We ran r²SCAN+D3(BJ) on TeAsI (C2/m) and found that its calculated width of the largest electronic gap close to EF is 0.653 eV and its calculated energy gap between occupied and unoccupied states is 0.653 eV.
We ran HSE06 on a Zn substitutional on Al (Zn_Al) (next to 8 Al and 4 V) in VAl2 intermetallic (Fddd) (substitution level 1/32) (remark: doubtful: the cell isn't fully relaxed) and found that its mean density of states in a window of roughly ±0.4 eV centred on EF is 0.350 states/eV per atom.
We ran r2SCAN on the (010) face of WRh2Co intermetallic (Ama2) (film thickness 9.2 Å) (remark: doubtful) and found that its E_vac − EF is 4.94 eV.
We ran PBEsol on TiPt2Al4 intermetallic (R-3m) and found that its lowest optical phonon frequency at Γ (imaginary shown as negative) is 78.92 cm-1.
When the (110) face of Ru2CoCuAl4 intermetallic (P4mm) (film thickness 6.3 Å) is calculated with PBEsol, the surface energy is 2.13 J m⁻².
When a Pd substitutional on Ni (Pd_Ni) in SrNiCu2Ga4 intermetallic (R-3m) (substitution level 1/4) is calculated with SG4, the mean density of states in a window of roughly ±0.4 eV centred on EF is 0.361 states/eV per atom.
We ran HSE06 on the (010) surface of Pd4Cu3In2 (C2/m) (6.0 Å film) and found that its calculated E_gap is 0.00 eV.
We ran HISS on a neutral Si vacancy in Tl2MnSiSe4 (I-42m) (32-atom cell) (remark: not the ground state) and found that its calculated energy gap between occupied and unoccupied states is 0.000 eV, its total magnetization of the cell is 16 μB and its highest spin moment of any atom is 4.527 μB.
We ran r2SCAN on a sheet of CoTeS (P3m1) (2-layer-thick film) and found that its mean density of states in a window of roughly ±0.2 eV centred on EF is 0.466 states/eV per atom.
When Y4SiPTeSe (P2/m) is calculated with r2SCAN, the vt (polycrystal) is 3.116 km s⁻¹ and the Debye characteristic temperature from elastic data is 349.2 K.
We ran r2SCAN on a Hf substitutional on Sc (Hf_Sc) in rock-salt ScS (Fm-3m) (substitution level 1/16) and found that its unit-cell parameter a is 5.205 Å, its average bond length at the dopant site (6 nearest neighbors) is 2.603 Å and its relative change in mean atomic volume is -0.287 %.
When a Hf substitutional on Ti (Hf_Ti) in MgScTiS4 (magnesium scandium titanium sulfide) (Imma) (substitution level 1/4) is calculated with PBEsol, the mean density of states in a window of roughly ±0.4 eV centred on EF is 0.425 states/eV per atom, the spin polarisation near the Fermi level is 40.67 %, the total magnetization of the cell is 3.035 μB and the highest spin moment of any atom is 0.679 μB.